Simulation summary

With LAK on r2SCAN geometries, we obtain for InN:Se (P6_3mc, N_Se = 4.5×10²⁰ cm⁻³, substitutional on 1.39% of the N sublattice) (neutral dopants on a regular lattice, r2SCAN cell of the dopant-free crystal, SOC off) (remark: the same calculation in HSE06 missed its lab check) an optical effective mass for E ∥ c (pure host, rigid bands, equal electron count) of 0.307 m_0 and an optical effective mass perpendicular to the c axis (undoped host, rigid bands, same electron concentration) of 0.334 m_0.

With HSE06 hybrid DFT, we obtain for the Na_Dy defect in C-type Dy2O3 (8a site, CN = 6 (O), d_avg = 2.28 Å) (remark: a charge may not be stable; the host's gap may be too narrow; 4f levels left out) a (0/−1) defect level above the top of the valence band of 1.01 eV, a (0/−1) defect level below the bottom of the conduction band of 4.45 eV, a (−1/−2) defect level above the top of the valence band of 1.08 eV and a (−1/−2) defect level below the bottom of the conduction band of 4.38 eV.

Calculations on an O atom (bonded to 3 Ga at 1.86 to 1.88 Å) in amorphous In-Ga-Zn oxide (In:Ga:Zn = 1:4:1) (defect-free, quenched sample 5) with LAK on r2SCAN geometries (remark: such values missed their lab check; a learned potential made the glass) yield a nuclear quadrupole coupling constant C_Q of ¹⁷O of 5.32 MHz.

With RPBE, we obtain for C diffusion along the Cu(111)/Si-terminated 3C-SiC(111) coincidence interface (domain-matched at 13:9 surface unit cells, 13.9° twist, SiC carrying strains of -1.4% and -1.4%) (remark: the same calculation in r2SCAN missed its lab check; an idealized interface) an Arrhenius activation energy for diffusion along [-101], including any point-defect formation term of 0.75 eV, an Arrhenius activation energy for diffusion along [1-21], including any point-defect formation term of 0.75 eV, an activation energy difference relative to bulk diffusion, along the easiest direction of -0.31 eV and a difference between grain-boundary and bulk activation energies plus segregation energy (lowest-barrier direction) of -0.74 eV.

With r2SCAN meta-GGA, we obtain for interstitial N paired with Co substituting for Cu in cubic Cu (Fm-3m) (cell with 108 lattice sites, defect–defect distance 3.12 Å, 3 bridging host atoms, N 6-fold coordinated to Cu) a nearest N–Cu separation of 1.92 Å.

Calculations on a P_Si-V_Si pair in zircon-type O4SiZr (charge 0, spin 1/2, about Cs symmetry, nucleus: O with 1 O at 1.30 Å and 2 Zr at 2.15 to 2.85 Å, with the most spin, mean of 2 alike) with HSE06 hybrid DFT yield an oxygen-17 hyperfine interaction tensor eigenvalue closest to zero of 40.5 MHz, a ¹⁷O principal hyperfine coupling constant (middle by magnitude) of 47.8 MHz, a ¹⁷O principal hyperfine coupling constant (largest in magnitude) of -217 MHz and a core-polarisation term of the isotropic ¹⁷O HFCC of 72.9 MHz.

Calculations on C on As's site next to Te on As's site in CuAu-I ordered InGaAs2 (P-4m2) (In and Ga in alternate (001) planes (the real alloy is mostly random), charge 0) with r2SCAN meta-GGA (remark: such values missed their lab check; one k-point can split like atoms by about 0.3 eV) yield an initial-state As 3d core-level shift (CLS) in binding energy vs. pristine bulk, mean over 2 atoms 3.3 Å from the defect centre of 0.01 eV, an initial-state As 3d core-level shift (CLS) in binding energy vs. pristine bulk, mean over 2 atoms 5.2 Å from the defect centre of -0.11 eV, an initial-state As 3d core-level shift (CLS) in binding energy vs. pristine bulk, mean over 2 atoms 5.4 Å from the defect centre of 0.10 eV and an initial-state chemical shift of the arsenic 3d binding energy for one atom 6.0 Å from the centre of the defect, referenced to the perfect lattice of -0.12 eV.

With HSE06 on r2SCAN geometries, we obtain for a Ga atom (bonded to 5 O; 3.93 Å from the defect) (the higher in coupling of 2 such) at an O vacancy holding one H (charge +1; as H on metal; the missing O was bonded to 2 Ga and 1 Zn; nearest metals Ga at 1.7 Å, Ga at 1.7 Å, Zn at 2.6 Å, Ga at 3.5 Å and Zn at 3.5 Å) in amorphous phase of In-Ga-Zn-O with 2:3:1 cation stoichiometry (remark: such values missed their lab check; a learned potential made the glass; includes a lasting rearrangement of the glass) a NQCC C_Q for Ga-71 of -7.8 MHz.

Calculations on zb-GaN:Be,Ge with Be on 8.33% and Ge on 8.33% of cation sites (fully relaxed, single Ga40Be4Ge4N48 SQS) with HSE06 on r2SCAN+rVV10 geometries (remark: not checked against measurements) yield a VBO vs. wurtzite phase, anion-site alignment of -0.15 eV and a CBM offset from the wurtzite phase with alignment at the anions of -0.09 eV.

Calculations on gaseous RuOF (name: fluorooxoruthenium) with binary-encounter-Bethe (BEB) theory on G0W0 levels//ωB97X-D3(BJ) (remark: not checked against measurements; a ground state's spin is unsure) yield an electron-impact total ionization cross section (TICS) at 10 eV of 0.0830 Å², an electron-impact total ionization cross section (TICS) at 12 eV of 0.485 Å², an electron-impact total ionization cross section (TICS) at 15 eV of 1.21 Å², an electron-impact total ionization cross section (TICS) at 20 eV of 2.89 Å², an electron-impact total ionization cross section (TICS) at 30 eV of 5.24 Å² and an electron-impact total ionization cross section (TICS) at 50 eV of 7.39 Å².

With ωB97X-D3(BJ), we obtain for the reactant complex for gas-phase abstraction from Ga(CH3)3 by atomic bromine to give Ga(CH2)(CH3)2 and HBr (doublet spin state) a C-H internuclear distance for the bond broken in going from reactants to products of 1.09 Å, a MBO of the C–H bond that breaks in the reaction of 0.96, a r(Br–H) for the bond made in the reaction of 3.45 Å and a Mayer bond order of the Br–H bond formed in the reaction of 0.00.

With r2SCAN on r2SCAN+rVV10 geometries, we obtain for an O atom (in C5MoO5; bonded to C; O-C 1.14 Å) of reacted Mo(CO)6 (split into C5MoO5 (on Pd) and CO (on Pd)) on bare Pd(111) (coverage 0.95 per nm²) (remark: other products may be lower) a ground-state Bader charge of O of -1.10 e.

Calculations on the aqueous cleavage of the Si-N bond of SiF3-N(CH3)2 (a cluster model of SiCN) by water (3 further explicit waters, in pure water, associative path) with ωB97M-V/SMD//B3LYP-D4 (remark: this method missed its lab check) yield a relative electronic energy of the pre-reactive complex (separated reactants set to zero) of -22.1 kJ/mol, an electronic energy of the Si–O bond-forming first transition state with respect to the separated reactants of -9.8 kJ/mol, a ΔE_elec of the first intermediate (adduct) vs. separated reactants of -27.8 kJ/mol, an electronic energy of the second intermediate (adduct) relative to the isolated reactants of -32.5 kJ/mol, an electronic energy of TS3 (2 H transfers) relative to the separated reactants of -28.6 kJ/mol and an electronic energy of the third intermediate (an adduct) with respect to the isolated reactants of -117.4 kJ/mol.

Calculations on GaAlAs2 (P-4m2) containing 1.4×10²¹ Zn atoms/cm³ in place of 12.5% of the Al atoms (ordered alloy, neutral dopants in a periodic supercell, undoped r2SCAN lattice parameters, without SOC) with HSE06 on r2SCAN geometries (remark: not checked against measurements) yield an energy of the zone-centre electron valley measured from the conduction-band edge, without doping of 0.049 eV, a doping-induced shift of the Γ valley relative to the conduction band edge of -0.017 eV, an energy of the conduction-band valley at fractional position 0.94 along the Γ→M line relative to the conduction-band minimum, undoped host of 0.254 eV and a change on doping of the conduction-band valley energy at 0.94 from Γ to M relative to E_C of 0.041 eV.

With DFT (PBEsol), we obtain for diffusion of the O vacancy along the Σ5 (310)[001] symmetric tilt grain boundary in rock-salt MgO (defect charge state +2) (remark: the same calculation in r2SCAN missed its lab check; no finite-size charge correction) an E_m along [001] of 1.49 eV, an E_m along [1-30] of 2.06 eV and a minimum migration barrier over directions, relative to the bulk value of -0.59 eV.

Calculations on the recoil ejection of SiCl from the surface of α-cristobalite SiO2(101) with 4.9 Cl per nm² (kick along the outward normal to the group SiCl as a whole, which has 3 Si-O bonds to the surface and whose Si lies 1.88 Å below the highest atom, 1.63 nm² cell at 0 K, one trajectory after a recoil of 39.05 eV) with r2SCAN molecular dynamics yield a pull-back force on SiCl at 40.3 fs of 2.32 eV/Å, a pull-back force on SiCl at 47.53 fs of 1.52 eV/Å, a pull-back force on SiCl at 53.98 fs of 0.89 eV/Å, a pull-back force on SiCl at 61.74 fs of 0.45 eV/Å and a pull-back force on SiCl at 68.58 fs of 0.24 eV/Å.

Calculations on a free-standing (100) film of 6 cation layers cut from rutile (P42/mnm) GeO2 (2×2 cell, with 3 H2O taken up on each face per 51 Å² cell) with LDA on r2SCAN+rVV10 geometries (remark: the same calculation in r2SCAN+rVV10 missed its lab check) yield a surface energy (mean of both faces, relative to the crystal and free H2O at 0 K) of -0.18 J m⁻² and an E_ads per H2O on the clean slab (negative if exothermic) of -1.636 eV.

With B3LYP-D4/C-PCM with no outer waters, we obtain for the aqueous [Bi(HSO4)(H2O)7]²⁺ ion (dodecahedral, singlet, ligand bound by 1 sulfuryl O, protonated at sulfuryl O; ligand, in any protonation state: sulfate) an O-H bond distance (most positive H) of 0.973 Å, a zero point energy E_ZP of 524.7 kJ/mol and a CN_Bi of 8.

With HSE06 ΔSCF on r2SCAN geometries, we obtain for a S_O-Li_i pair in monoclinic Ga2O3 (charge +1, on the O site with 3 Ga at 1.84 to 1.94 Å, atom: Ga with 3 O at 1.82 to 1.85 Å and 1 S at 2.17 Å, 2.2 Å from the defect) (remark: such values missed their lab check, which had only other elements) a ΔE_B(Ga 2p) relative to the same site in the perfect lattice of 0.36 eV and a Ga 2p binding energy minus its site-averaged value in the defect-free lattice of 0.41 eV.

Calculations on cubic AlAs (F-43m) (uniaxial tension along [111] superimposed on a constant hydrostatic tensile stress of 2 GPa, other stress components relaxed, stress and strain relative to the hydrostatic state) with r2SCAN meta-GGA yield a volume strain ε_V in tension at ε = 15% of 11.9 % and a volume strain ε_V in tension at ε = 17.5% of 14.4 %.

Calculations on a Pca2_1 HfO2 (101) slab in vacuum (6 cation layers) (c as polar axis, F⁻ bound to the positive polar surface and F on O sites of the negative one, areal density 1 per 36 Å² each) with one-shot HSE06 on r2SCAN+rVV10 orbitals and geometries (remark: not checked against measurements; the bare film is only metastable) yield a ΔE per added surface charge pair vs. the bare slab (HF consumed, H2O released, ΔE < 0 is favorable) of -4.249 eV and an ionization energy shift with respect to the bare film (referenced to the bulk band edge, average of both faces) of 0.80 eV.

Calculations on an O atom (bonded to 2 Ga and 2 Zn; to 2 Ga and 1 Zn without the defect; 3.05 Å from the defect) at an O vacancy holding one H (charge +1; as H on metal; the missing O was bonded to 2 Ga and 1 Zn; nearest metals Ga at 1.6 Å, Ga at 2.0 Å, Zn at 2.5 Å, Zn at 3.1 Å and Zn at 3.3 Å) in non-crystalline Ga-Zn oxide of metal composition Ga:Zn = 1:1 with HSE06 on r2SCAN geometries (remark: such values missed their lab check; a learned potential made the glass) yield a nuclear quadrupole coupling constant C_Q of ¹⁷O of 3.39 MHz.

Calculations on the Al_i defect in stibnite S3Sb2 with r2SCAN+rVV10 yield a minimum Al–S interatomic distance in charge state +3 of 2.22 Å and a minimum Al–S interatomic distance in charge state +1 of 2.22 Å.

Calculations on an unsupported (0001) film with a thickness of 0.65 nm, made of hexagonal Os (P63/mmc) (3-atomic-layer slab, ordered Cl adsorption on the top side at a coverage of 7.7 × 10¹⁴ atoms/cm²) with r2SCAN meta-GGA yield a Cl height above the topmost atom of the film of 2.08 Å and a closest contact distance from adsorbed chlorine to any osmium atom of 2.39 Å.

With r2SCAN meta-GGA, we obtain for the Mo_Ta defect in hexagonal AlCTa2 (P63/mmc) (remark: not checked against measurements) a solution energy of Mo relative to bulk Mo and bulk Ta of 0.89 eV.

Calculations on ZnEt2 adsorbed on bare 4H-SiC(11-20) (molecular adsorption, coverage 0.93 nm⁻²) with HSE06-D3//r2SCAN+rVV10 (remark: the same calculation in r2SCAN+rVV10 missed its lab check; at best metastable, as a reacted form is lower in r2SCAN+rVV10) yield an adsorption energy E_ads (negative = exothermic) of -3.27 eV.

Calculations on the Al_N defect in wurtzite AlN (total spin moment of 2 μB in the +2 charge state and 3 μB in the +1 charge state) with r2SCAN meta-GGA (remark: such values missed their lab check) yield a photoluminescence linewidth at 0 K for recombination of a conduction-band electron with the defect in charge state +2 of 0.47 eV and a full width at half maximum of the emission band at 0 K for hole capture at charge +1 of 0.40 eV.

Calculations on an adsorbed Si atom on the mixed Si/W termination of C11b WSi2(103) (ideal bulk termination) with DFT (PBEsol) (remark: not checked against measurements; this ideal face wouldn't be stable in equilibrium; may not be converged with the cell's size) yield an E_form^eff (T = 300 °C, vs. bulk crystal at exact stoichiometry) of -0.19 eV.

With r2SCAN meta-GGA, we obtain for an O atom (bonded to 2 Ga and 1 Zn; 2.75 Å from the defect) at an O vacancy holding two H (charge 0; as two H on metals; the missing O was bonded to 2 Ga and 1 Zn; nearest metals Ga at 1.7 Å, Ga at 1.9 Å, Zn at 2.0 Å, Zn at 3.0 Å and Ga at 3.1 Å) in non-crystalline Ga-Zn oxide of metal composition Ga:Zn = 2:1 (remark: not checked against measurements; a learned potential made the glass; with the core hole its sign may differ) an initial-state O 1s core-level shift (CLS) from the mean O binding energy in the defect-free film of -0.03 eV and an initial-state chemical shift of the O 1s XPS binding energy from the same atom's defect-free value of 0.07 eV.

With r2SCAN with HSE06 band edges, we obtain for the C_Al defect in cubic Al3As4In (P-43m) (ordered alloy) (remark: this method missed its lab check) a highest thermodynamically stable charge state of 1 e.

With r2SCAN+rVV10//rev-vdW-DF2, we obtain for the elementary step cyclo[CH2CH2CH2CHCH]* → cyclo[CH2CH2CHCHCH]* + H* on the Si/Ti-terminated Ti5Si3(0001) surface (remark: not checked against measurements; run without spin, with rev-vdW-DF2's change with spin added; the program warned about an electronic state) a ΔE_rxn (species adsorbed separately) of -0.88 eV.

With r2SCAN+rVV10//rev-vdW-DF2, we obtain for *MoCl4 → *MoCl3 + *Cl on CO*-precovered Mo(110), 10.7 CO* nm⁻² (slab cell with a surface area of 1.12 nm²) (remark: the same calculation in rev-vdW-DF2 missed its lab check on clean surfaces' barriers; the saddle has no imaginary mode on a rigid slab; the top lies below the separated reactants or products) a TS energy vs. gas-phase reactant of -1.39 eV.